Computed values

| Compound | Space group | Method | ΔE_f [eV per atom] |
|---|---|---|---|
| tetragonal Ni2IrPtCu2Al2 | P-4m2, No. 115 | RPA@r²SCAN | -0.38 |
| BaSrSTe | R3m | WC | -1.93 |